Calculated properties

| Crystal | Case | Functional | Remark | Electron-impact total ionization cross section (TICS) at 8 eV [Å²] | Electron-impact total ionization cross section (TICS) at 10 eV [Å²] | Electron-impact total ionization cross section (TICS) at 12 eV [Å²] | Electron-impact total ionization cross section (TICS) at 15 eV [Å²] | Electron-impact total ionization cross section (TICS) at 20 eV [Å²] | Electron-impact total ionization cross section (TICS) at 30 eV [Å²] |
|---|---|---|---|---|---|---|---|---|---|
| gaseous Hf(NH2)2 | name: diamidohafnium | binary-encounter-Bethe (BEB) theory on Hartree-Fock orbitals with an ωB97M-V threshold | not checked against measurements; Hartree-Fock's electronic state may differ from DFT's; the spin-orbit correction may lower a closed shell slightly too much | 0.757 | 1.77 | 2.75 | 4.20 | 6.35 | 8.91 |
| gaseous Ni(CO)3(PMe3) | name: tricarbonyl(trimethylphosphine)nickel | binary-encounter-Bethe (BEB) theory on Hartree-Fock orbitals with an ωB97M-V threshold | not checked against measurements; its ionization threshold is unsure; Hartree-Fock's electronic state may differ from DFT's | 0.0738 | 0.340 | 0.743 | 1.73 | 5.21 | 12.1 |
| gaseous Si(NMe2) | name: (dimethylamido)silicon | binary-encounter-Bethe (BEB) theory on Hartree-Fock orbitals with an ωB97M-V threshold | not checked against measurements | 0.560 | 1.14 | 1.99 | 3.24 | 5.63 | 8.94 |
| gaseous ZrOF | name: fluorooxozirconium | binary-encounter-Bethe (BEB) theory on Hartree-Fock orbitals with an ωB97M-V threshold | not checked against measurements; Hartree-Fock's electronic state may differ from DFT's | 0.190 | 0.654 | 1.03 | 1.72 | 3.00 | 4.76 |